DFT results

Compound  Symmetry  Case  Functional  Remark  Result
Ge-Ge bond cleavage by F⁻ in the germanium cluster model Ge(GeH3)(OH)2-GeH3 in water  -  with 6 extra explicit water molecules and 1 M etchant, via an associative route  ωB97M-V/SMD//B3LYP-D4  this method missed its lab check; ωB97M-V's barriers for Ge and SiGe are far above those from measured etch rates  Gibbs free energy barrier at 25 °C (largest rise from the reactants or any preceding minimum) 105.7 kJ mol⁻¹; base-10 logarithm of the per-bond Eyring rate in s⁻¹ at 25 °C and an etchant concentration of 1 mol L⁻¹ -5.7; log10 of the bimolecular Eyring rate constant per bond (L mol⁻¹ s⁻¹, 25 °C, dilute limit) -5.7
OH-terminated α-cristobalite SiO2(101) with 4.9 single Si-OH groups per nm²  -  band of the O-H stretch of hydrogen-bonded OH bonded to Si (one mode per cell) at the reacting site before the step O-Ru(EtCp)* + N2H4 → O-Ru(NHNH2)* + EtCpH (earlier: Ru(EtCp)(dmpd) binds at O-H and loses dmpd as Hdmpd; dmpd = 2,4-dimethylpentadienyl), simulation cell of 1.6 nm²  rev-vdW-DF2  -  ⟨d⟩ of the stretching bonds 0.990 Å
hydroxylated monoclinic HfO2(-111) surface (2.3 terminal OH/nm², 2.3 bridging OH/nm²)  -  Zr atom (in C4H13N2OZr; bonded to O and 2 N, and to 2 O of the surface) of the adsorbed product of the step O-Zr(NMe2)3* + H2O → O-Zr(NMe2)2(OH)* + HNMe2 (earlier: Zr(NMe2)4 binds at O-H and loses NMe2 as HNMe2), coverage = 0.76/nm2  r²SCAN ΔSCF on r²SCAN+rVV10 geometries  not checked against measurements; the product may have lower forms; less sure for a transition metal in a compound  Zr 3d5/2 core-level shift vs. Zr bonded to 4 N in gas-phase Zr(NMe2)4 0.97 eV; initial-state part of the Zr 3d5/2 shift (relative to Zr bonded to 4 N in gaseous Zr(NMe2)4) 1.58 eV; final-state (screening) part of the Zr 3d5/2 shift (relative to Zr bonded to 4 N in gaseous Zr(NMe2)4) -0.61 eV
the aqueous cleavage of the Ge-Ge bond of GeH3-GeH3 (a cluster model of germanium) by NH2O⁻  -  3 further explicit waters, etchant at 1 mol/L, direct path with no adduct  ωB97M-V/C-PCM//B3LYP-D4  this method missed its lab check; the vibrations don't confirm a saddle  TS1 Gibbs energy minus the sum of the isolated reactant Gibbs energies (Ge-O formation, Ge-Ge scission, T = 25 °C) 80.8 kJ mol⁻¹
a free-standing (-111) film of 6 cation layers cut from monoclinic (P21/c) HfO2  -  with 2 H2O taken up on each face, doped with 2 Al for Hf and 1 O vacancy per 44 Å² cell, dopants in the second cation layer  one-shot HSE06 on r²SCAN+rVV10 orbitals and geometries  not checked against measurements  solution energy E_sol with respect to α-alumina and monoclinic HfO2 1.115 eV per Al
monoclinic ZrO2(001) hydroxylated to 7.5 bridged OH groups/nm²  -  Si atom (in C3H9Si; bonded to 3 C, and to O of the surface) of reacted SiMe3Cl (split into C3H9Si (on O) and Cl (on Zr)), coverage = 0.93/nm2  r²SCAN+rVV10  other products may be lower  shortest Si–C bond 1.87 Å; distance from Si to its farthest bonded C neighbor 1.88 Å; bond length between adsorbate Si and surface O 1.70 Å; height z (z = 0 at the top heavy atom of the adsorbate-free surface) 1.6 Å
amorphous indium gallium zinc oxide with an atomic ratio of In:Ga:Zn = 1:1:2  -  O atom (bonded to 2 Ga and 1 Zn; 3.51 Å from the defect) at an O vacancy (charge +2; the missing O was bonded to 1 Ga and 2 Zn; nearest metals Zn at 2.4 Å, Zn at 2.5 Å, Ga at 3.0 Å, Zn at 3.1 Å and Ga at 3.3 Å)  r2SCAN meta-GGA  such values missed their lab check; a learned potential made the glass  ¹⁷O QCC (C_Q) 4.31 MHz; EFG tensor asymmetry 0.49
a-InGaO (In:Ga = 1:2)  -  Ga atom (neighbours O at 1.77, 1.78 and 1.78 Å; nearest metal Ga at 2.88 Å; 2.45 Å from the defect) at an O vacancy (charge +2; the missing O was bonded to 3 Ga; nearest metals Ga at 2.1 Å, Ga at 2.4 Å, Ga at 2.5 Å, In at 3.2 Å and Ga at 3.3 Å)  LAK on r²SCAN geometries  such values missed their lab check; a learned potential made the glass  ⁷¹Ga quadrupole coupling constant (C_Q) 64.6 MHz; EFG tensor asymmetry 0.08
Σ3 (112)[1-10] symmetric tilt CSL boundary in CsCl-type NiAl with Ni substituted by Mo  -  one solute per 0.80 nm² of GB, occupying the Ni site that is most compressed  r2SCAN meta-GGA  not checked against measurements  ΔE_seg from a substitutional site in bulk NiAl (negative = attractive) 0.07 eV
fluorine substituting for oxygen in amorphous Ga2O3  -  site average  HISS  a learned potential made the glass; not checked against measurements  Fermi level, counted upwards from the conduction band minimum, at which the ion takes two electrons and parts into a neutral O vacancy and a distant ion (charge +1) -0.46 eV
a Ga dangling bond (backed by three N) near the interface of Si3N4 on the polar faces of GaN  -  0.6 Å into the GaN from interface 1, the Ga face, (0001), of GaN against Si3N4, total charge 0, reaction: Ga• + HF → Ga-F + H  r²SCAN+rVV10  one path at one site in one model; the released atom ends up bonded, not free; an end point may not be fully relaxed; more than one step, with one saddle converged; not checked against measurements  E_TS relative to neutral DB + HF(g) 0.42 eV
m-Hf0.5Zr0.5O2 (space group P21/c) with substitutional Sc at 3.12% of cation sites and H at 1.56% of anion sites  -  stress-free, Zr16Hf15ScO63H SQS supercell, one configuration  r²SCAN+rVV10  -  average dynamical charge of Sc, Born (transverse) 3.91 e; average dynamical charge of Hf, Born (transverse) 5.16 e; average dynamical charge of Zr, Born (transverse) 5.24 e; average dynamical charge of O, Born (transverse) -2.61 e; average dynamical charge of H, Born (transverse) -0.90 e
a-InGaO (In:Ga = 3:1)  -  In atom (with a share of the trapped electrons; neighbours O at 2.23, 2.27, 2.32, 2.35 and 2.39 Å; nearest metal In at 2.86 Å; 1.78 Å from the defect) at an O vacancy with one H 3.2 Å away (charge -1; as H on metal; the missing O was bonded to 4 In; the metals nearest to the vacant site are In at 1.8 Å, In at 1.8 Å, In at 2.4 Å, In at 3.8 Å and In at 3.8 Å)  HSE06 on r²SCAN geometries  such values missed their lab check, which had only other elements; a learned potential made the glass; metals trap two of the electrons, and in HSE06 such forms are almost never as stable as charge +1  ¹¹⁵In NMR quadrupolar coupling parameter C_Q -166 MHz; EFG tensor asymmetry 0.74
molybdenum disilicide  I4/mmm  vanadium-on-Mo substitution  RPBE on r²SCAN geometries  not checked against measurements; may not be converged with the cell's size  dissolution energy of V with elemental bulk V and Mo as reference states 0.15 eV
silicon carbide  F-43m  N substituting for Si at the Si core of a 90° Shockley partial, Burgers vector 1/6⟨112⟩, line along ⟨110⟩, glide plane (111), core structure: glide set, with the double-period reconstruction, one defect per 12.3 Å of line  r2SCAN meta-GGA  -  nearest-neighbour distance of N in the bulk, charge state +1 1.68 Å; q_Löwdin(N), bulk, defect charge +1 0.04 e
the gas-phase protolysis In(CH3)3 + HN(CH3)2 → In(N(CH3)2)(CH3)2 + CH4  -  -  transition-state theory with Eckart tunneling on PBE0-D3(BJ)//ωB97X-D3(BJ)  the same calculation in ωB97M-V missed its lab check on rates  log10 k_HPL at 100 °C (k in cm³/molecule/s) -21.9; log10 k_HPL at 200 °C (k in cm³/molecule/s) -20.6; log10 k_HPL at 300 °C (k in cm³/molecule/s) -19.6; log10 k_HPL at 400 °C (k in cm³/molecule/s) -18.9